| Formula | Symmetry | Case | Functional | Calculated largest gap near EF [eV] | Calculated highest occupied to lowest unoccupied eigenvalue gap [eV] | measured |
|---|---|---|---|---|---|---|
| rhombohedral bismuth(III) selenide | R-3m | - | HSE06 | 0.802 | 0.802 | band gap = 0.28 eV (tetradymite type) |
| K2CdGeO4 | I-4 | Pb at the Ge position (Pb_Ge), substitution level 1/4 | HSE06 | 3.238 | 3.238 | - |